Computed values

HfGeSi (space group Cmcm), (021) surface
functional: DFT-r2SCAN
remark: on (021), next to Ge, Hf and Si
r²SCAN co-adsorption energy of adjacent H$_2$ fragments: 0.25 eV

Cs$_3$InO$_3$ (space group #12), (11$\bar{1}$) face
functional: DFT-r2SCAN
remark: on (11−1), next to Cs and O
r²SCAN co-adsorption energy of adjacent H$_2$ fragments: -0.54 eV

Ti8Mn2Fe3Ir3Pb2 (space group I4/mmm), (001) surface
functional: DFT-r2SCAN
remark: on (001), next to Mn and Ti
r²SCAN co-adsorption energy of adjacent H$_2$ fragments: 0.53 eV

La$_6$SiTe$_5$ (space group #164), (01$\bar{1}$4) face
functional: DFT-r2SCAN
remark: on (01−14), next to La and Si
r²SCAN co-adsorption energy of adjacent H$_2$ fragments: -0.55 eV

OsSbTe (space group P21/c), (100) surface
functional: DFT-r2SCAN
remark: on (100), next to Os
r²SCAN co-adsorption energy of adjacent H$_2$ fragments: -0.89 eV

CN$_3$SrTh$_3$ (space group #221), (100) face
functional: DFT-r2SCAN
remark: on the SrThN2 side of (100), next to N and Th
r²SCAN co-adsorption energy of adjacent H$_2$ fragments: -0.43 eV

MgPt2Al2 (space group P-3m1), (01-11) surface
functional: DFT-r2SCAN
remark: on (01−11), next to Pt
r²SCAN co-adsorption energy of adjacent H$_2$ fragments: -0.40 eV

La2O3 (space group P42/nmc), (101) surface
functional: DFT-r2SCAN
remark: on (101), next to La and O
r²SCAN co-adsorption energy of adjacent H$_2$ fragments: 0.08 eV

Bi$_2$OY$_3$ (space group #129), (001) face
functional: DFT-r2SCAN
remark: on (001), next to Y
r²SCAN co-adsorption energy of adjacent H$_2$ fragments: 0.63 eV

Co3CuGa4 (space group P4/mmm), (001) surface
functional: DFT-r2SCAN
remark: on (001), next to Cu and Ga
r²SCAN co-adsorption energy of adjacent H$_2$ fragments: -0.69 eV

InSi23 (space group Pm-3n), (111) surface
functional: DFT-r2SCAN
remark: on the Si side of (111), next to Si
r²SCAN co-adsorption energy of adjacent H$_2$ fragments: -2.16 eV

Ga$_8$Pd$_3$Y$_3$ (space group #71), (001) face
functional: DFT-r2SCAN
remark: on (001), nearest to Ga
r²SCAN co-adsorption energy of adjacent H$_2$ fragments: -0.63 eV